Calculated properties

Within optB88-vdW//rev-vdW-DF2, the surface step Ru(C2H5)* + H* → Ru* + C2H6* on a Ru(0001) surface (remark: the same calculation in rev-vdW-DF2 missed its lab check; only an estimate, as no saddle converged) is found to have a reaction barrier referenced to the separately adsorbed reactants of 0.79 eV.
Within RPBE//rev-vdW-DF2, the Langmuir–Hinshelwood step Al(CH3)3F* + MoF4* → Al(CH3)2F* + Mo(CH3)F4* on Mo(110) is found to have a reaction barrier referenced to the separately adsorbed reactants of 1.45 eV.
Within optB88-vdW//rev-vdW-DF2, the reaction Ti(N(CH3)2)3(Cp)* + H* → Ti(N(CH3)2)2(Cp)* + HN(CH3)2* on Al-terminated γ-TiAl(110) (remark: the same calculation in rev-vdW-DF2 missed its lab check; only an estimate, as no saddle converged) is found to have a reaction barrier referenced to the separately adsorbed reactants of 1.33 eV.
Within rev-vdW-DF2, the reaction Rh(acac)2* + O* → Rh(acac)* + CH3C(O)2CHC(CH3)O* on Rh(111) (acac: acetylacetonate) (remark: this method missed its lab check; close to its periodic image, so may depend on the cell's size; DFT didn't follow the whole path) is found to have a reaction barrier referenced to the separately adsorbed reactants of 2.25 eV.